DFT results

Compound  Symmetry  Case  Functional  Result
GeS4  C2/c  no spin  r2SCAN+rVV10  ΔHf -0.2 eV per atom
FeP3N6  P1  -  r2SCAN+rVV10  ΔHf -0.4 eV per atom
Sr3NiO5  C2/m  -  r2SCAN+U  ΔHf -2.4 eV per atom
SrTiO2(TeO3)  P21  -  DFT (r2SCAN)  ρ 4.88 g/cc; energy relative to competing phases 46 meV atom⁻¹; cohesive energy Ec 5.40 eV per atom
Ta2VBi  I4/mcm  -  r2SCAN+rVV10  max. atomic moment 1.91 μ_B; magnetization 0.00 T; absolute DOS spin polarization at EF 0.00 %; min(E_non-FM) − EFM -189 meV per magnetic atom
chalcopyrite ZnGeSb2  -  -  hybrid DFT (HSE06)  theoretical band gap Eg 0.5 eV
La2PdSiO6  P-1  -  the learned potential PET-MAD, at its own relaxed structure and not DFT's  V0 (MLIP-relaxed structure) 16.40 A^3/atom; formation energy from a machine learning potential at its own optimized geometries -2.835 eV per atom; MLIP energy above competing phases (MLIP-relaxed structures) 173 meV atom⁻¹
InSnTe  R-3m  -  DFT (r2SCAN)  total magnetic moment per atom 0.0 Bohr magnetons per atom